At the MACE-MPA-0+D3(BJ) (machine-learned potential) level, lead tetrachloride (PbCl₄) in C2/c (at 1.5 GPa) shows a min. optical phonon freq. at Γ (imag. as negative) of 45.44 cm-1.
At the DFT (PBEsol) level, SnMo₂CGe₂ in I4̄m2 shows a min. optical phonon freq. at Γ (imag. as negative) of -29.94 cm-1.
According to PET-OMat-S (machine-learned potential), Sc4TiVNi6 in C2/m has a min. optical phonon freq. at Γ (imag. as negative) of 32.63 cm-1.
At the PET-MAD-S 1.6 (machine-learned potential) level, RbKS in F4̄3m shows a min. optical phonon freq. at Γ (imag. as negative) of 101.8 cm-1.
At the DFT (r2SCAN) level, NaAlPH in P6₃mc (at 5 GPa) shows a min. optical phonon freq. at Γ (imag. as negative) of 103.8 cm-1, a direction-averaged optical dielectric constant of 5.432, a mean long-wavelength refractive index of 2.331 and an optical anisotropy Δn (n_e − n_o) of -0.343.
At the DFT (PBEsol) level, Ag₂CuPbTe₄ in I4̄2m shows a min. optical phonon freq. at Γ (imag. as negative) of 37.24 cm-1.
According to PET-MAD-S 1.6 (machine-learned potential), MgHg₄Se₂Te₃ in I4̄m2 has a min. optical phonon freq. at Γ (imag. as negative) of 17.66 cm-1.
According to SevenNet-0 (machine-learned potential), Ge₂BiSbSe₅ in Cm (+1% uniaxial strain along [100], other dimensions held) has a min. optical phonon freq. at Γ (imag. as negative) of -81.97 cm-1.
According to DFT (r2SCAN), ordered GaAs₀.₂₅Sb₀.₇₅ in P3m1 has a min. optical phonon freq. at Γ (imag. as negative) of 39.57 cm-1.
At the DFT (LDA) level, AgGa₃As₂Te₂ in P4̄m2 shows a min. optical phonon freq. at Γ (imag. as negative) of 28.75 cm-1.
According to SevenNet-l3i5+D3(BJ) (machine-learned potential), GaAsSiTe in P3m1 has a min. optical phonon freq. at Γ (imag. as negative) of 56.29 cm-1.
According to rVV10, tetradymite (Bi₂Te₂S) in R3̄m (+3.6% shear strain between [11-20] and [0001]) has a min. optical phonon freq. at Γ (imag. as negative) of 33.42 cm-1.
At the r²SCAN+D3(BJ) level, LuTaSe₄ in P2/c shows a min. optical phonon freq. at Γ (imag. as negative) of 53.20 cm-1.
According to rVV10, AlInO2Cl2 in Pmm2 has a min. optical phonon freq. at Γ (imag. as negative) of 69.89 cm-1.
At the MACE-MPA-0 (machine-learned potential) level, CsRbK₂Cd₄As₄ in C2/m (+2.4% uniaxial strain along [001], other dimensions held) shows a min. optical phonon freq. at Γ (imag. as negative) of 34.32 cm-1.
At the DFT (PBEsol) level, V₅Pd in Cmmm shows a min. optical phonon freq. at Γ (imag. as negative) of 141.3 cm-1.